DFT results

monoclinic Ti$_4$BN$_3$ (1 0 1) (space group No. 12) was studied in r2SCAN meta-GGA, where its surface energy equals 1.5 J/m². tetragonal CaAg$_{16}$Mg$_7$Ge$_8$O$_{32}$ (1 0 1) (space group No. 82) was studied in r2SCAN meta-GGA (remark: may be polar), where its surface energy equals 0.9 J/m². Within r2SCAN meta-GGA, the (001) surface of K4UO5 (space group P-1) is found to have a surface energy of 0.5 J/m². hexagonal pentacopper silicide (0001) (space group No. 189) was studied in r2SCAN meta-GGA, where its surface energy equals 1.4 J/m². monoclinic Ta$_5$W (1 1 -2) (space group No. 12) was studied in r2SCAN meta-GGA, where its surface energy equals 2.7 J/m². Within r2SCAN+rVV10, the (11-1) surface of Tl3SiTe3 (space group P-1) is found to have a surface energy of 0.3 J/m². The (001) surface of Hf3Si (space group P42/n) was studied in r2SCAN meta-GGA, where its surface energy equals 2.1 J/m². the Al$_3$Pd$_2$Sm(11$\bar{2}$1) surface (space group P6/mmm, #191) was studied in r2SCAN meta-GGA, where its surface energy equals 1.6 J/m².